Relaxed structures from a DFT study of interstitial N near the interface of Si4O5N2 on Si(001)

They can include metastable forms and reference structures, such as a clean host or a free molecule. Learned potentials proposed many of the starting structures, and made any amorphous part.

A periodic cell (H6N23O54Si154, charge -1), relaxed in r2SCAN:
237
Lattice="11.5491 0 0 0 11.5491 0 -0.5436 -0.5228 28.8671" pbc="T T T"
O 10.911 7.311 0.164
O 3.275 11.305 0.332
O 0.372 11.388 0.289
Si 10.28 11.43 0.511
Si 2.163 3.568 0.64
Si 9.291 3.834 0.583
O 5.866 6.033 0.622
Si 4.919 11.267 0.636
Si 5.106 7.462 0.679
Si 5.204 3.297 0.822
Si 9.455 7.45 1.01
Si 2.061 7.542 1.097
Si 1.815 11.361 1.132
N 3.7 7.227 1.536
O 6.191 8.305 1.544
Si 9.543 1.791 1.833
Si 1.563 5.461 1.99
Si 9.529 9.589 1.978
Si 5.44 1.477 2.137
Si 5.676 5.171 2.058
Si 1.849 1.839 2.232
Si 9.336 5.513 2.243
Si 5.628 9.703 2.237
Si 1.719 9.446 2.392
Si 3.669 5.983 2.962
Si 7.556 1.732 3.273
Si 11.354 1.865 3.413
Si 11.314 5.508 3.49
Si 7.436 5.57 3.545
Si 7.633 9.705 3.458
Si 3.705 9.52 3.628
Si 11.287 9.483 3.56
Si 3.691 1.811 3.664
Si 3.72 3.909 4.74
Si 7.498 7.63 4.74
Si 11.349 -0.08 4.811
Si 7.506 3.611 4.814
Si 3.688 7.502 4.802
Si 11.334 7.493 4.818
Si 7.593 -0.024 4.869
Si 11.369 3.668 4.913
Si 3.663 11.429 4.947
Si 9.484 -0.078 6.236
Si 1.824 3.691 6.168
Si 5.57 3.667 6.18
Si 9.42 3.663 6.222
Si 1.744 7.515 6.152
Si 5.606 7.543 6.165
Si 9.404 7.535 6.165
Si 1.708 11.422 6.212
Si 5.632 11.427 6.21
Si 1.747 5.611 7.549
Si 5.639 5.61 7.533
Si 1.716 9.463 7.503
Si 5.603 9.474 7.533
Si 9.444 9.486 7.525
Si 1.751 1.788 7.562
Si 5.609 1.774 7.578
Si 9.46 1.787 7.639
Si 9.416 5.622 7.558
Si 3.676 1.751 8.914
Si 3.693 5.632 8.902
Si 7.517 5.626 8.945
Si 11.367 5.627 8.918
Si 3.642 9.492 8.861
Si 7.523 9.488 8.903
Si 11.373 9.486 8.894
Si -0.141 1.774 8.954
Si 7.511 1.753 8.952
Si 3.658 7.593 10.246
Si -0.158 -0.164 10.309
Si 3.655 -0.17 10.276
Si 7.513 -0.166 10.323
Si -0.16 3.692 10.289
Si 3.682 3.678 10.253
Si 7.512 3.68 10.278
Si -0.166 7.585 10.263
Si 7.526 7.58 10.275
Si 9.441 3.64 11.605
Si 1.777 3.662 11.638
Si 5.59 3.687 11.631
Si 9.465 7.606 11.617
Si 5.579 7.66 11.607
Si 1.77 -0.174 11.691
Si 5.557 -0.164 11.664
Si 9.46 -0.158 11.671
Si 1.75 7.56 11.653
Si 9.484 5.611 12.832
Si 5.535 5.697 12.849
Si 5.559 1.758 13.017
Si 9.444 1.758 13.048
Si 1.758 5.59 12.964
Si 1.749 1.756 13.06
Si 1.807 9.46 13.083
Si 5.612 9.522 13.113
Si 9.452 9.494 13.068
Si 7.519 5.773 14.037
Si -0.214 5.439 14.248
Si 3.694 5.677 14.314
Si -0.184 1.709 14.439
Si 7.481 1.724 14.378
Si 3.673 1.813 14.442
Si -0.152 9.419 14.399
Si 3.713 9.459 14.534
Si 7.558 9.625 14.511
Si 7.33 3.859 15.285
Si -0.124 7.364 15.53
Si 7.532 7.548 15.587
Si -0.184 -0.237 15.811
Si 3.734 -0.1 15.825
Si -0.264 3.613 15.837
Si 3.61 3.809 15.752
Si 3.733 7.475 15.881
Si 7.62 -0.014 16.059
Si 9.066 3.859 16.75
Si 5.623 4.446 16.799
Si 9.488 7.085 16.775
Si 5.782 6.799 16.946
Si 1.683 6.881 16.935
Si 1.745 0.171 17.034
H 1.727 1.669 17.055
Si 1.702 4.372 17.072
Si 5.579 -0.041 17.319
N 9.287 5.429 17.413
Si 9.68 -0.04 17.477
O 8.302 2.763 17.788
O 1.367 7.85 18.237
O 5.362 10.111 18.222
N 5.648 1.343 18.443
O 6.038 3.956 18.351
N 9.775 7.634 18.418
O 10.242 1.119 18.533
O 6.287 6.974 18.505
O 9.477 10.235 18.468
Si 6.898 2.602 18.613
O 1.984 3.707 18.559
Si 9.701 6.005 18.947
Si 1.842 -0.058 19.371
Si 9.387 8.935 19.425
O 11.134 5.44 19.458
N 3.558 -0.106 19.63
O 3.413 8.666 19.574
Si 4.428 9.938 19.564
Si 1.804 8.374 19.697
Si 4.537 1.318 19.808
Si 7.137 7.059 19.886
Si 10.864 1.322 20.037
N 1.043 1.484 19.961
Si 1.921 3.035 20.039
N 7.798 8.664 20.014
O 7.398 2.324 20.119
N 8.484 5.92 20.122
N 1.183 9.989 20.072
N 3.481 2.522 20.587
O 1.357 7.098 20.684
O 7.556 -0.3 20.802
Si 0.442 5.699 20.82
O 10.368 9.025 20.771
O 5.414 9.702 20.824
O 10.594 -0.007 20.909
O 10.144 2.503 20.893
H 6.14 6.83 20.931
O 1.319 4.291 20.98
Si 7.02 9.744 21.074
Si 7.046 1.184 21.241
Si -0.11 10.197 21.194
N 5.367 1.156 21.36
Si 9.011 5.649 21.732
N 10.745 5.877 22.025
H 2.902 0.519 22.104
Si 3.879 1.61 22.095
O 8.622 4.157 22.221
Si 9.252 2.674 22.264
O 7.998 1.651 22.46
O 8.092 6.704 22.545
O 7.338 9.281 22.606
O 0.521 10.394 22.686
Si 7.234 7.826 23.322
O 5.64 7.466 23.354
O 10.173 2.446 23.56
O 3.949 2.048 23.665
Si 10.961 6.169 23.716
H 1.192 4.669 23.754
O 10.808 7.752 24.076
Si 0.99 10.908 24.183
H 7.137 4.335 24.304
N 0.856 5.454 24.297
O 3.228 8.111 24.327
O 2.492 -0.039 24.381
O 9.643 5.537 24.436
O 0.035 0.569 24.657
Si 4.704 7.515 24.677
Si 3.577 1.044 24.94
N 7.835 7.742 24.92
Si 10.451 1.675 24.954
N 7.124 4.934 25.116
N 0.875 9.497 25.135
O 4.598 6.004 25.3
Si 8.386 6.076 25.312
O 4.892 0.236 25.421
Si 10.905 8.76 25.356
O 9.782 9.916 25.445
Si 2.196 8.51 25.54
O 9.169 0.914 25.583
N 5.372 8.587 25.844
O 10.919 2.807 25.992
Si 1.348 5.547 25.954
Si 7.052 8.815 26.045
N 7.252 10.537 26.021
Si 5.741 5.137 26.101
O 3.053 1.955 26.169
O 1.796 7.078 26.18
Si 8.875 11.012 26.25
O 2.487 4.473 26.353
Si 5.902 -0.115 26.664
O 10.888 7.915 26.726
O 2.96 9.361 26.666
N 5.109 3.689 26.78
N 8.893 6.138 26.931
Si 3.411 3.318 27.024
N 0.019 5.252 27.014
Si 4.442 9.042 27.208
O 6.446 1.277 27.292
O 6.327 6.101 27.273
Si -0.391 3.615 27.367
Si 10.473 6.509 27.432
O 7.489 8.382 27.553
O 9.196 11.029 27.841
Si 6.082 2.748 27.916
Si 7.65 6.787 27.932
N 5.085 10.495 27.896
O 0.764 2.791 28.13
O 4.289 7.779 28.199
O 7.479 3.402 28.409
O 9.95 3.625 28.411
H 1.398 7.307 28.522
N 3.194 3.098 28.751

A periodic cell (H6N23O54Si154, net moment 1 μB), relaxed in r2SCAN:
237
Lattice="11.5491 0 0 0 11.5491 0 -0.5436 -0.5228 28.8671" pbc="T T T"
Si 2.294 3.045 0.233
O 10.94 7.262 0.164
O 3.286 11.414 0.384
O 0.395 11.462 0.356
Si 10.293 11.454 0.516
Si 9.379 3.827 0.572
O 5.129 6.008 0.591
Si 4.935 11.266 0.647
Si 4.527 7.511 0.672
Si 5.255 3.289 0.775
Si 9.498 7.438 1.006
Si 2.23 7.46 1.076
Si 1.834 11.482 1.192
N 1.766 3.798 1.647
Si 9.528 1.793 1.844
O 5.517 8.064 1.844
Si 5.429 5.222 2.043
Si 9.556 9.581 1.954
Si 5.477 1.484 2.131
Si 9.368 5.514 2.236
Si 1.761 2.071 2.342
Si 1.739 5.442 2.301
Si 5.51 9.656 2.293
Si 1.803 9.424 2.351
Si 7.556 1.731 3.285
Si 7.365 5.6 3.413
Si 7.605 9.649 3.38
Si 11.282 1.851 3.478
Si 11.336 9.466 3.518
Si 3.68 1.758 3.63
Si 3.674 5.593 3.604
Si 11.316 5.596 3.556
Si 3.66 9.573 3.737
Si 7.483 7.612 4.707
Si 7.565 -0.072 4.821
Si 7.48 3.658 4.755
Si 11.342 11.44 4.813
Si 11.325 3.703 4.927
Si 11.319 7.546 4.874
Si 3.695 7.553 4.922
Si 3.619 -0.083 5.037
Si 3.707 3.691 4.966
Si 9.449 -0.106 6.212
Si 9.373 3.704 6.216
Si 1.72 7.55 6.215
Si 5.641 7.579 6.212
Si 9.369 7.558 6.175
Si 5.636 11.433 6.22
Si 1.658 -0.102 6.263
Si 1.729 3.688 6.259
Si 5.645 3.676 6.256
Si 9.412 9.495 7.544
Si 1.711 1.787 7.63
Si 5.619 1.763 7.612
Si 9.428 1.789 7.6
Si 1.729 5.637 7.595
Si 5.639 5.641 7.572
Si 9.395 5.645 7.568
Si 1.699 9.492 7.554
Si 5.609 9.502 7.571
Si 3.669 1.758 8.934
Si 3.686 5.642 8.928
Si 11.339 5.641 8.94
Si 3.639 9.507 8.885
Si 7.516 9.51 8.943
Si 11.342 9.498 8.916
Si 7.518 1.756 8.974
Si 11.349 1.784 8.973
Si 7.515 5.644 8.976
Si -0.186 -0.154 10.327
Si 3.65 -0.16 10.298
Si -0.187 3.704 10.305
Si 3.676 3.685 10.27
Si 7.507 3.69 10.292
Si -0.184 7.597 10.28
Si 3.65 7.605 10.262
Si 7.515 7.596 10.3
Si 7.509 -0.15 10.355
Si 1.762 3.666 11.642
Si 5.584 3.694 11.643
Si 9.426 3.653 11.627
Si 9.454 7.616 11.636
Si 5.568 7.67 11.622
Si 1.754 -0.165 11.697
Si 5.549 -0.152 11.685
Si 9.448 -0.148 11.7
Si 1.738 7.566 11.659
Si 9.472 5.624 12.848
Si 5.526 5.706 12.858
Si 5.551 1.768 13.031
Si 1.749 5.596 12.967
Si 1.74 1.763 13.065
Si 9.437 1.77 13.065
Si 1.798 9.465 13.083
Si 5.604 9.528 13.124
Si 9.443 9.497 13.082
Si 7.507 5.788 14.047
Si -0.22 5.446 14.251
Si 3.685 5.682 14.319
Si -0.189 1.714 14.445
Si 7.474 1.733 14.386
Si 3.664 1.818 14.448
Si -0.157 9.419 14.398
Si 3.702 9.46 14.535
Si 7.551 9.625 14.518
Si 7.324 3.869 15.285
Si -0.129 7.369 15.532
Si 7.524 7.555 15.603
Si -0.187 -0.239 15.802
Si 3.725 -0.103 15.819
Si -0.265 3.62 15.834
Si 3.605 3.815 15.753
Si 3.727 7.479 15.887
Si 7.621 -0.017 16.048
Si 9.069 3.867 16.739
Si 5.619 4.451 16.8
Si 9.486 7.088 16.782
Si 1.676 6.892 16.938
Si 1.737 0.167 17.028
H 1.72 1.666 17.048
Si 5.776 6.802 16.96
Si 1.696 4.385 17.064
Si 5.584 -0.054 17.294
N 9.288 5.431 17.415
Si 9.679 -0.051 17.462
O 8.308 2.756 17.758
O 1.359 7.861 18.237
O 5.377 10.104 18.208
O 6.046 3.953 18.343
N 5.653 1.345 18.391
N 9.781 7.632 18.421
O 10.254 1.114 18.499
O 1.975 3.715 18.544
O 6.281 6.96 18.52
O 9.469 10.231 18.458
Si 6.906 2.595 18.581
Si 9.71 6.003 18.95
Si 1.844 -0.061 19.362
Si 9.388 8.935 19.424
O 11.146 5.439 19.453
Si 4.436 9.934 19.548
N 3.564 -0.111 19.59
O 3.418 8.666 19.561
Si 4.545 1.315 19.749
Si 1.809 8.378 19.697
N 1.049 1.487 19.943
Si 7.144 7.046 19.894
Si 10.869 1.328 20.003
Si 1.929 3.035 20.018
N 7.802 8.65 20.015
O 7.412 2.304 20.079
N 8.498 5.913 20.131
N 1.192 9.993 20.084
N 3.497 2.519 20.537
O 1.371 7.096 20.681
O 7.574 -0.318 20.788
O 10.13 2.518 20.827
Si 0.46 5.696 20.81
O 10.367 9.036 20.769
O 5.417 9.696 20.813
O 10.596 0.007 20.886
H 6.157 6.815 20.95
O 1.34 4.29 20.97
Si 7.024 9.733 21.068
Si 7.053 1.169 21.201
Si -0.115 10.211 21.19
N 5.375 1.13 21.291
Si 9.035 5.644 21.738
H 2.892 0.524 22.05
Si 3.897 1.589 22.024
N 10.772 5.872 22.024
Si 9.258 2.657 22.211
O 8.653 4.152 22.236
O 7.989 1.655 22.424
O 8.124 6.696 22.569
O 7.344 9.274 22.604
O 0.488 10.417 22.695
Si 7.259 7.824 23.328
O 5.667 7.456 23.375
O 10.22 2.346 23.458
O 4.03 2.001 23.591
H 1.337 4.782 23.704
Si 11.001 6.172 23.709
O 10.828 7.756 24.062
Si 1.006 10.909 24.18
O 2.535 -0.084 24.32
H 7.144 4.382 24.308
N 0.905 5.477 24.299
O 3.253 8.099 24.344
O 9.697 5.542 24.456
O 0.096 0.585 24.72
Si 4.732 7.518 24.695
Si 3.628 1.003 24.848
Si 10.449 1.658 24.896
N 7.863 7.751 24.933
N 7.164 4.967 25.132
N 0.895 9.491 25.13
O 4.647 6.02 25.35
Si 8.435 6.09 25.311
Si 10.929 8.748 25.349
O 4.93 0.226 25.417
O 9.175 0.882 25.527
Si 2.218 8.515 25.547
O 9.805 9.898 25.457
O 10.758 2.886 25.885
N 5.393 8.597 25.861
O 3.07 1.978 25.998
Si 1.405 5.553 25.953
Si 5.796 5.15 26.13
Si 7.076 8.812 26.06
N 7.279 10.529 26.053
O 1.842 7.087 26.224
Si 8.905 11.006 26.244
O 2.572 4.497 26.336
Si 5.934 -0.104 26.668
N 5.196 3.658 26.725
O 10.915 7.889 26.717
O 2.973 9.404 26.654
Si 3.507 3.282 26.875
N 8.913 6.126 26.944
N 0.063 5.23 27.001
Si 4.452 9.089 27.199
O 6.498 1.276 27.303
Si -0.373 3.584 27.268
O 6.33 6.019 27.407
Si 10.504 6.484 27.427
O 7.492 8.357 27.569
O 9.255 -0.493 27.834
O 0.86 2.659 27.767
Si 6.176 2.765 27.897
N 5.092 10.53 27.907
Si 7.667 6.768 27.95
O 4.314 7.875 28.24
O 7.588 3.413 28.367
O 10.111 3.525 28.464
N 3.314 2.864 28.553
H 1.203 7.152 28.57

A periodic cell (H6N23O54Si154, net moment 1 μB), relaxed in r2SCAN:
237
Lattice="11.5491 0 0 0 11.5491 0 -0.5436 -0.5228 28.8671" pbc="T T T"
O 10.931 7.249 0.159
O 0.4 11.321 0.317
O 3.297 11.301 0.343
Si 2.182 3.293 0.36
Si 10.301 11.415 0.505
Si 9.363 3.814 0.56
O 5.046 6.019 0.59
Si 4.948 11.243 0.626
Si 4.542 7.553 0.664
Si 5.191 3.27 0.786
Si 9.492 7.43 0.998
N 1.554 4.589 1.148
Si 2.257 7.708 1.07
Si 1.843 11.346 1.133
Si 9.562 1.786 1.825
O 5.541 8.064 1.847
Si 5.386 5.228 2.029
Si 9.552 9.571 1.956
Si 5.495 1.465 2.123
Si 1.827 1.838 2.212
Si 9.371 5.513 2.231
Si 1.682 5.775 2.292
Si 5.535 9.658 2.291
Si 1.81 9.483 2.476
Si 7.581 1.728 3.268
Si 11.352 1.91 3.406
Si 7.35 5.606 3.384
Si 7.615 9.655 3.393
Si 3.695 1.766 3.602
Si 3.651 5.646 3.588
Si 11.286 5.698 3.587
Si 11.303 9.515 3.555
Si 3.712 9.611 3.778
Si 7.481 3.668 4.728
Si 7.477 7.613 4.702
Si 7.574 -0.055 4.821
Si 11.347 -0.035 4.803
Si 3.679 3.72 4.923
Si 11.361 3.751 4.882
Si 3.7 7.576 4.945
Si 11.29 7.609 4.93
Si 3.638 -0.041 5.059
Si 5.653 -0.087 6.231
Si 9.458 -0.067 6.21
Si 5.632 3.693 6.216
Si 9.391 3.723 6.173
Si 1.718 7.583 6.23
Si 5.648 7.598 6.222
Si 9.34 7.592 6.203
Si 1.66 -0.076 6.261
Si 1.732 3.712 6.251
Si 1.711 1.812 7.627
Si 5.619 1.798 7.606
Si 9.43 1.826 7.591
Si 5.637 5.647 7.559
Si 1.732 5.657 7.593
Si 9.4 5.653 7.554
Si 1.699 9.522 7.562
Si 5.614 9.526 7.574
Si 9.407 9.535 7.552
Si 3.67 1.779 8.93
Si 3.688 5.656 8.924
Si 11.339 5.655 8.935
Si 3.641 9.528 8.887
Si 11.339 9.518 8.919
Si 7.52 1.79 8.967
Si 11.349 1.806 8.969
Si 7.517 5.651 8.963
Si 7.515 9.541 8.95
Si -0.189 -0.133 10.326
Si 3.651 -0.139 10.297
Si -0.187 3.72 10.305
Si 3.675 3.702 10.27
Si 7.507 3.71 10.296
Si -0.185 7.611 10.276
Si 3.652 7.62 10.258
Si 7.518 7.609 10.287
Si 7.505 -0.119 10.354
Si 1.761 3.678 11.642
Si 5.583 3.708 11.644
Si 9.426 3.667 11.629
Si 9.451 7.626 11.63
Si 5.571 7.681 11.616
Si 1.753 -0.15 11.694
Si 5.548 -0.133 11.685
Si 9.445 -0.13 11.698
Si 1.738 7.577 11.654
Si 9.471 5.637 12.849
Si 5.525 5.719 12.857
Si 5.549 1.782 13.033
Si 1.747 5.607 12.966
Si 1.738 1.774 13.065
Si 9.435 1.783 13.066
Si 1.796 9.476 13.078
Si 5.605 9.539 13.118
Si 9.439 9.509 13.076
Si 7.506 5.795 14.048
Si -0.221 5.452 14.251
Si 3.684 5.69 14.317
Si -0.191 1.72 14.445
Si 7.471 1.74 14.387
Si 3.661 1.826 14.448
Si -0.159 9.426 14.392
Si 3.702 9.466 14.529
Si 7.549 9.631 14.515
Si 7.32 3.875 15.285
Si -0.133 7.376 15.529
Si 7.522 7.562 15.604
Si -0.192 -0.237 15.8
Si 3.723 -0.097 15.815
Si -0.269 3.624 15.833
Si 3.602 3.822 15.751
Si 3.725 7.486 15.885
Si 7.616 -0.013 16.048
Si 9.065 3.867 16.74
Si 5.616 4.454 16.801
Si 9.483 7.09 16.781
Si 1.673 6.892 16.933
Si 1.734 0.168 17.024
H 1.716 1.667 17.044
Si 5.773 6.805 16.959
Si 1.693 4.385 17.064
Si 5.577 -0.053 17.294
N 9.286 5.432 17.411
Si 9.672 -0.056 17.462
O 8.304 2.757 17.761
O 1.352 7.854 18.234
O 5.372 10.101 18.202
O 6.042 3.951 18.343
N 5.646 1.343 18.395
N 9.777 7.629 18.421
O 10.248 1.102 18.504
O 1.974 3.71 18.542
O 6.277 6.959 18.519
O 9.456 10.224 18.455
Si 6.9 2.592 18.585
Si 9.708 5.999 18.948
Si 1.84 -0.066 19.357
Si 9.38 8.929 19.424
O 11.143 5.435 19.451
Si 4.43 9.927 19.542
N 3.559 -0.117 19.588
O 3.413 8.658 19.552
Si 1.804 8.37 19.693
Si 4.538 1.309 19.755
N 1.045 1.48 19.938
Si 7.14 7.036 19.894
Si 10.867 1.316 20.007
Si 1.924 3.029 20.017
N 7.797 8.641 20.018
O 7.404 2.292 20.082
N 8.493 5.902 20.126
N 1.187 9.985 20.07
N 3.489 2.511 20.542
O 1.364 7.09 20.678
O 7.564 -0.33 20.797
O 10.122 2.505 20.825
Si 0.454 5.688 20.812
O 10.364 9.028 20.765
O 5.409 9.686 20.808
O 10.604 -0.003 20.898
H 6.151 6.803 20.945
O 1.334 4.282 20.967
Si 7.013 9.72 21.072
Si 7.044 1.158 21.207
Si -0.111 10.194 21.187
N 5.366 1.123 21.299
Si 9.028 5.625 21.733
H 2.88 0.511 22.048
Si 3.883 1.579 22.032
N 10.763 5.853 22.025
Si 9.253 2.64 22.213
O 8.646 4.135 22.232
O 7.982 1.642 22.427
O 8.113 6.675 22.56
O 7.321 9.251 22.606
O 0.509 10.368 22.686
Si 7.245 7.796 23.325
O 5.657 7.41 23.373
O 10.22 2.324 23.451
O 4.002 1.989 23.6
H 1.287 4.732 23.73
Si 10.982 6.149 23.713
O 10.806 7.736 24.051
Si 1.021 10.862 24.172
O 2.549 -0.128 24.325
H 7.102 4.358 24.328
N 0.887 5.461 24.308
O 3.242 8.061 24.345
O 9.674 5.518 24.455
O 0.103 0.54 24.682
Si 4.725 7.49 24.694
Si 3.622 0.98 24.859
Si 10.483 1.634 24.884
N 7.854 7.726 24.927
N 0.893 9.449 25.13
N 7.135 4.938 25.155
Si 8.412 6.061 25.317
Si 10.922 8.714 25.347
O 4.947 0.225 25.405
O 4.627 6.006 25.375
O 9.209 0.874 25.542
O 9.808 9.873 25.466
Si 2.212 8.468 25.554
O 10.86 2.859 25.845
N 5.394 8.597 25.831
O 3.058 1.924 26.029
Si 1.383 5.514 25.967
Si 7.077 8.805 26.044
N 7.289 10.525 26.042
Si 5.764 5.123 26.158
O 1.845 7.043 26.243
Si 8.916 10.994 26.241
O 2.53 4.436 26.346
Si 5.949 -0.101 26.658
O 10.912 7.835 26.7
O 2.97 9.365 26.654
N 5.146 3.639 26.761
Si 3.455 3.23 26.925
N 8.894 6.104 26.947
N 0.051 5.182 27.019
Si 4.463 9.088 27.174
O 6.503 1.276 27.312
Si -0.36 3.517 27.278
O 6.312 5.998 27.427
Si 10.492 6.436 27.427
O 7.479 8.346 27.556
O 9.245 11.037 27.835
O 0.793 2.528 27.851
Si 6.126 2.748 27.926
Si 7.652 6.759 27.947
N 5.101 10.527 27.886
O 4.377 7.877 28.224
O 9.992 3.464 28.338
O 7.498 3.429 28.457
N 3.238 2.822 28.605
H 1.14 7.377 28.596

A periodic cell (H6N23O54Si154, net moment 1 μB), relaxed in r2SCAN:
237
Lattice="11.5491 0 0 0 11.5491 0 -0.5436 -0.5228 28.8671" pbc="T T T"
O 10.926 7.253 0.151
O 0.39 11.385 0.315
O 3.304 11.366 0.329
Si 2.242 3.689 0.442
Si 10.295 11.425 0.494
Si 9.338 3.824 0.565
O 5.332 5.99 0.607
Si 4.601 7.435 0.63
Si 4.944 11.244 0.623
Si 5.227 3.275 0.79
Si 2.305 7.135 0.824
N 1.933 5.319 0.937
Si 9.485 7.435 0.988
Si 1.845 11.382 1.126
Si 9.553 1.787 1.821
O 5.435 8.047 1.884
Si 9.554 9.569 1.948
Si 5.489 1.458 2.122
Si 5.487 5.198 2.073
Si 1.837 1.981 2.151
Si 9.341 5.516 2.228
Si 1.824 9.298 2.239
Si 5.49 9.648 2.287
Si 1.707 5.707 2.608
Si 7.577 1.719 3.268
Si 11.371 1.894 3.389
Si 7.596 9.636 3.366
Si 7.381 5.591 3.467
Si 11.378 9.442 3.466
Si 3.675 1.771 3.587
Si 11.209 5.597 3.648
Si 3.754 5.616 3.67
Si 3.626 9.559 3.701
Si 7.489 7.622 4.726
Si 11.38 11.453 4.741
Si 7.571 -0.081 4.804
Si 7.499 3.63 4.768
Si 11.339 3.664 4.939
Si 11.307 7.579 4.908
Si 3.601 -0.081 4.994
Si 3.724 3.671 4.97
Si 3.724 7.583 4.964
Si 1.659 -0.101 6.243
Si 9.479 -0.106 6.166
Si 9.386 3.676 6.228
Si 1.728 7.551 6.227
Si 5.662 7.595 6.244
Si 9.365 7.575 6.202
Si 5.627 11.43 6.187
Si 1.746 3.69 6.262
Si 5.659 3.659 6.263
Si 9.423 9.519 7.545
Si 5.622 1.744 7.608
Si 1.717 1.78 7.624
Si 9.438 1.762 7.598
Si 1.738 5.636 7.601
Si 5.648 5.635 7.573
Si 9.407 5.637 7.565
Si 1.703 9.502 7.552
Si 5.618 9.523 7.579
Si 3.674 1.751 8.932
Si 3.695 5.639 8.931
Si 11.346 5.637 8.943
Si 3.643 9.512 8.885
Si 7.527 9.53 8.947
Si 11.35 9.503 8.919
Si 7.525 1.739 8.969
Si 11.358 1.777 8.972
Si 7.526 5.638 8.973
Si -0.178 -0.154 10.334
Si 3.654 -0.16 10.304
Si -0.182 3.697 10.304
Si 3.682 3.679 10.268
Si 7.515 3.679 10.284
Si -0.178 7.598 10.28
Si 3.656 7.607 10.261
Si 7.525 7.599 10.29
Si 7.516 -0.148 10.371
Si 9.431 3.647 11.626
Si 1.767 3.661 11.642
Si 5.592 3.688 11.639
Si 9.458 7.616 11.635
Si 5.577 7.671 11.618
Si 1.76 -0.165 11.704
Si 5.552 -0.152 11.691
Si 9.458 -0.146 11.709
Si 1.744 7.566 11.659
Si 9.476 5.621 12.845
Si 5.533 5.703 12.852
Si 5.556 1.768 13.034
Si 1.753 5.592 12.965
Si 1.744 1.762 13.07
Si 9.443 1.77 13.072
Si 1.802 9.464 13.088
Si 5.609 9.526 13.126
Si 9.448 9.497 13.087
Si 7.511 5.783 14.046
Si -0.217 5.441 14.25
Si 3.69 5.679 14.314
Si 7.478 1.731 14.39
Si -0.152 9.419 14.404
Si -0.183 1.714 14.451
Si 3.669 1.818 14.451
Si 3.708 9.46 14.538
Si 7.554 9.627 14.521
Si 7.325 3.867 15.287
Si -0.126 7.365 15.53
Si 7.526 7.554 15.598
Si -0.184 -0.239 15.81
Si 3.731 -0.101 15.823
Si -0.264 3.618 15.84
Si 3.608 3.815 15.754
Si 3.73 7.476 15.882
Si 7.622 -0.014 16.057
Si 9.068 3.863 16.744
Si 5.621 4.45 16.802
Si 9.486 7.087 16.776
Si 1.68 6.886 16.935
Si 1.743 0.17 17.031
H 1.726 1.669 17.047
Si 5.777 6.801 16.954
Si 1.699 4.379 17.069
Si 5.583 -0.047 17.307
N 9.286 5.431 17.409
Si 9.681 -0.046 17.471
O 8.306 2.759 17.771
O 1.363 7.859 18.23
O 5.372 10.107 18.211
O 6.044 3.955 18.348
N 5.652 1.345 18.415
N 9.78 7.632 18.416
O 10.25 1.115 18.516
O 1.982 3.709 18.549
O 6.279 6.969 18.513
O 9.471 10.231 18.461
Si 6.904 2.598 18.597
Si 9.707 6.003 18.944
Si 1.846 -0.059 19.365
O 11.143 5.437 19.446
Si 9.388 8.933 19.422
N 3.564 -0.109 19.605
O 3.417 8.664 19.561
Si 4.433 9.934 19.552
Si 1.808 8.376 19.691
Si 4.544 1.315 19.776
Si 7.14 7.05 19.888
Si 10.87 1.323 20.02
N 1.048 1.485 19.95
Si 1.928 3.034 20.026
N 7.8 8.654 20.012
O 7.407 2.312 20.098
N 8.49 5.913 20.119
N 1.189 9.99 20.069
N 3.491 2.519 20.558
O 1.365 7.096 20.674
O 7.566 -0.311 20.791
Si 0.453 5.696 20.806
O 10.369 9.028 20.765
O 5.416 9.697 20.815
O 10.601 -0.001 20.9
O 10.138 2.51 20.855
H 6.15 6.818 20.94
O 1.332 4.29 20.971
Si 7.022 9.737 21.066
Si 7.052 1.174 21.219
Si -0.109 10.199 21.186
N 5.373 1.14 21.323
Si 9.023 5.641 21.726
N 10.758 5.87 22.013
H 2.896 0.521 22.071
Si 3.889 1.598 22.054
Si 9.256 2.663 22.233
O 8.636 4.151 22.224
O 7.997 1.648 22.44
O 8.113 6.697 22.551
O 7.338 9.275 22.601
O 0.516 10.386 22.681
Si 7.248 7.82 23.315
O 5.658 7.445 23.357
O 10.204 2.396 23.503
O 3.988 2.022 23.623
H 1.3 4.739 23.675
Si 10.984 6.156 23.7
O 10.826 7.738 24.07
Si 1.012 10.893 24.169
O 2.531 -0.084 24.342
H 7.128 4.365 24.295
N 0.89 5.45 24.267
O 3.247 8.099 24.326
O 9.673 5.528 24.437
O 0.079 0.563 24.668
Si 4.723 7.508 24.676
Si 3.608 1.014 24.883
Si 10.465 1.653 24.91
N 7.853 7.743 24.917
N 7.142 4.949 25.119
N 0.893 9.483 25.127
O 4.624 6.01 25.33
Si 8.412 6.079 25.296
Si 10.924 8.745 25.346
O 4.927 0.238 25.413
O 9.801 9.9 25.434
O 9.182 0.891 25.538
Si 2.212 8.498 25.533
N 5.389 8.59 25.837
O 10.87 2.815 25.937
Si 1.375 5.533 25.923
Si 7.071 8.811 26.04
N 7.276 10.53 26.027
O 3.054 1.95 26.073
Si 5.768 5.132 26.113
O 1.824 7.064 26.182
Si 8.902 11.003 26.229
O 2.528 4.476 26.348
Si 5.936 -0.104 26.655
N 5.155 3.652 26.735
O 10.898 7.907 26.725
O 2.969 9.354 26.665
Si 3.46 3.277 26.938
N 0.016 5.241 26.946
N 8.893 6.132 26.925
Si 4.463 9.073 27.186
O 6.495 1.275 27.302
Si -0.38 3.604 27.303
O 6.315 6.027 27.365
Si 10.483 6.489 27.408
O 7.479 8.36 27.554
O 9.236 11.036 27.822
Si 6.132 2.756 27.899
Si 7.647 6.768 27.928
N 5.104 10.517 27.886
O 0.821 2.777 27.991
O 4.375 7.868 28.247
O 7.52 3.427 28.402
O 10.013 3.582 28.413
H 1.164 7.138 28.465
N 3.267 2.961 28.64
